Computed values

Ti2NiAl3 (space group R-3m, #166), lattice parameters set to Ti2PdAl3 values
functional: DFT (r2SCAN)
remark: doubtful: a missing or small moment may come from starting with too little spin, or none
near-Fermi-level density of states (DOS, window half-width ≈ 0.2 eV): 0.985 states/eV per atom

Sc2S (space group P63mc, #186)
functional: rMS-RPBEl
near-Fermi-level density of states (DOS, window half-width ≈ 0.2 eV): 0.944 states/eV per atom

Nb5Cu (space group Cmmm)
functional: DFT (r2SCAN)
near-Fermi-level density of states (DOS, window half-width ≈ 0.2 eV): 1.028 states/eV per atom

ordered GeS0.5Se0.5 (space group I-42d, #122)
functional: r2SCAN+rVV10
near-Fermi-level density of states (DOS, window half-width ≈ 0.2 eV): 0.350 states/eV per atom

Ti7InN2 (space group Fm-3m, #225)
functional: r2SCAN+SOC
near-Fermi-level density of states (DOS, window half-width ≈ 0.2 eV): 1.040 states/eV per atom

Hf2Nb2CN3 (space group Pmmm, #47)
functional: OFR2
near-Fermi-level density of states (DOS, window half-width ≈ 0.2 eV): 0.378 states/eV per atom

Sr3PdAs4 (space group Immm, #71), +2.4% equibiaxial strain in (001), other strain components zero
functional: DFT (r2SCAN)
near-Fermi-level density of states (DOS, window half-width ≈ 0.2 eV): 0.236 states/eV per atom
strain-induced change in total energy: 11.59 meV atom⁻¹
mean in-plane stress σ_∥ (positive = tensile): 2.694 GPa

Sn2PbSi (space group P3m1, #156)
functional: BEEF-vdW
near-Fermi-level density of states (DOS, window half-width ≈ 0.2 eV): 0.236 states/eV per atom